When Ga4As3P (space group No. 215) is calculated with PET-OMAD-S (machine-learned potential), the volume is 22.0 A^3/atom.
When IrCoSi4 (space group R-3m) is calculated with SevenNet-l3i5 (machine-learned potential), the volume is 14.1 A^3/atom.
When a neutral vacancy on the carbon sublattice (site 1 of 5) in SiC (space group No. 156) (silicon-rich, 40 atoms/cell) is calculated with vdW-DF-cx (remark: doubtful: it includes the strain energy of another functional's geometry), the formation enthalpy is 3.59 eV.
We ran DFT-r2SCAN on Pt2SeTe3(010) surface (space group No. 8) (4.0-Å-thick slab) and found that its work function is 4.25 eV.
When YTiSi(100) surface (space group No. 129) (8.1-Å-thick slab) is calculated with DFT-PBE, the work function is 3.50 eV.
We ran DFT-PBE on Ga2AlNP2 (space group No. 8) and found that its m_e* is 0.12 m₀.
When an isolated sheet of In2TeSe (space group No. 160) (2-layer-thick film) is calculated with PBE+D3 (remark: doubtful), the EA is 3.87 eV.
When BaLu2Zr(11-20) surface (space group No. 187) (6.9-Å-thick slab) is calculated with DFT-PBEsol, the work function is 2.65 eV.